| Compound | Space group | Case | Theory | Remark | Result |
|---|---|---|---|---|---|
| AlGa₅P₄As₂ | Cm | (100) plane strained biaxially by -4.5%, remaining dimensions unchanged | GFN1-xTB (tight binding) | - | total energy per atom referenced to zero strain 47.27 meV per atom; mean in-plane stress σ∥ (positive = tensile) -8.365 GPa |
| Pb₂ZrSnO₆ (lead zirconium tin oxide) | Fm3̄m | - | DFT (PBEsol) | - | theoretical density 8.634 g/cm³; mean nearest-neighbor separation 2.217 angstrom; lattice parameter along the a axis 8.214 angstrom; average nearest-neighbor distance at the 12-coordinate Pb site 2.904 angstrom |
| HfSTe | - | atomically thin sheet, strained +0.5% along both in-plane axes | DFT (PBEsol) | without LO-TO splitting | highest-frequency Γ mode without LO–TO splitting 292 cm^-1 |
| CuSnO₂ (copper tin oxide) | P4mm | -3% [100] uniaxial strain | r2SCAN+D3(BJ) | - | D(E) averaged from about 0.2 eV below to about 0.2 eV above EF 0.347 states/eV per atom; mean Fermi velocity ⟨vF⟩ 3.938 10⁵ m/s |